Simulation summary

calcium palladium phosphide (CaPd₄P₂) (space group #136); r2SCAN-L (remark: doubtful: it includes the strain energy of another functional's geometry); formation enthalpy -0.70 eV atom⁻¹
Fe6GaSi (space group P4/mmm); HSE06 (remark: doubtful: it includes the strain energy of another functional's geometry); formation enthalpy -0.01 eV atom⁻¹
Ta-V-Pt compound TaV₂Pt (space group #40); PBEsol; formation enthalpy -0.40 eV atom⁻¹
Rh-Co compound RhCo₄ (space group #166); SOGGA (remark: doubtful: it includes the strain energy of another functional's geometry); formation enthalpy 0.10 eV atom⁻¹
Ge2 Si1 Sn1 (space group #26); PBEsol; formation enthalpy 0.06 eV atom⁻¹
strontium platinum antimonide (SrPtSb₂) (space group #63); PBEsol; formation enthalpy -0.76 eV atom⁻¹
Ti-Mo-Al compound Ti₃MoAl₂ (space group #164); PBEsol; formation enthalpy -0.38 eV atom⁻¹
silver zinc gallium oxide (AgZn₂GaO₄) (space group #121); HSE06; formation enthalpy -1.35 eV atom⁻¹
Ba-Pt-Zn compound BaPtZn₃ (space group #36); MS-PBEl (remark: doubtful: it includes the strain energy of another functional's geometry); formation enthalpy -0.38 eV atom⁻¹
Hg3 S4 Te2 Zn3 (space group #8); PET-OMat-S (machine-learned potential); formation enthalpy -0.35 eV atom⁻¹
O1 S7 Sn4 (space group #160); MACE-MPA-0 (machine-learned potential); formation enthalpy -0.51 eV atom⁻¹
rubidium sodium selenide (RbNaSe) (space group #129); LAK (remark: doubtful: it includes the strain energy of another functional's geometry); formation enthalpy -1.29 eV atom⁻¹
Ge7 Si3 Sn2 (space group #8); r2SCAN+D3(BJ)-ATM; formation enthalpy 0.10 eV atom⁻¹
strontium silicide (Sr₅Si₄) (space group #12); LDA (remark: doubtful: it includes the strain energy of another functional's geometry); formation enthalpy -0.54 eV atom⁻¹
Ti2VSe6 (space group C2/m), sheet, 1 layer; HSE06+D3(BJ) (remark: doubtful: it includes the strain energy of another functional's geometry); formation enthalpy -0.96 eV atom⁻¹
hafnium titanium sulfide (HfTiS₄) (space group #4); r²SCAN; formation enthalpy -1.53 eV atom⁻¹
Ge1 Sb2 Se1 Te3 (space group #6); r2SCAN+rVV10; formation enthalpy -0.13 eV atom⁻¹
Hf-Zn-Ga compound Hf₄ZnGa (space group #124); r2SCAN+SOC (remark: doubtful: it includes the strain energy of another functional's geometry); formation enthalpy -0.30 eV atom⁻¹
CaPd2Zn2 (space group I4/mmm); r2SCAN+D3(BJ)-ATM (remark: doubtful: it includes the strain energy of another functional's geometry); formation enthalpy -0.59 eV atom⁻¹
As2 Ge1 Ni5 (space group #71); r²SCAN; formation enthalpy -0.23 eV atom⁻¹
vanadium nitride (VN) (space group #109); LDA (remark: doubtful: it includes the strain energy of another functional's geometry); formation enthalpy -1.65 eV atom⁻¹; vs expt.: VN (Fm-3m): formation enthalpy = -217.2 kJ/mol (298 K)
lanthanum aluminum indium oxide (La₄AlIn₃O₄) (space group #107); N12; formation enthalpy -2.04 eV atom⁻¹
Pd2 Pt1 Se3 Te3 (space group #156); BEEF-vdW (remark: doubtful: it includes the strain energy of another functional's geometry); formation enthalpy -0.27 eV atom⁻¹
HfTiNi2 (space group R-3m); HSE06 (remark: doubtful: it includes the strain energy of another functional's geometry); formation enthalpy -0.38 eV atom⁻¹